GGA-PBEsol run on one molybdenum adatom on a 1×1 commensurate ruthenium overlayer two atomic layers thick on Cu(111) (remark: not checked against measurements; the adatom is partly embedded, or the surface buckles under it; probably depends on the cell's size; the added element's arrangement is assumed) finished: hopping barrier along the easiest diffusion direction = 0.783 eV, activation energy for adatom exchange with a surface atom = 1.431 eV
r²SCAN+rVV10 run on lone copper adatom on a pseudomorphic Pt monolayer film on W(110) (remark: not checked against measurements; the added element's arrangement is assumed) finished: hopping barrier along the easiest diffusion direction = 0.301 eV
r²SCAN+rVV10 run on single Cu adatom on Co(0001) with Pb in a quarter of its top layer (remark: not checked against measurements; the added element's arrangement is assumed) finished: hopping barrier along the easiest diffusion direction = 0.471 eV, activation energy for adatom exchange with a surface atom = 0.899 eV
GGA-PBEsol run on one copper adatom on a 1×1 commensurate titanium overlayer two atomic layers thick on Ta(110) (remark: not checked against measurements; the added element's arrangement is assumed) finished: hopping barrier along the easiest diffusion direction = 0.250 eV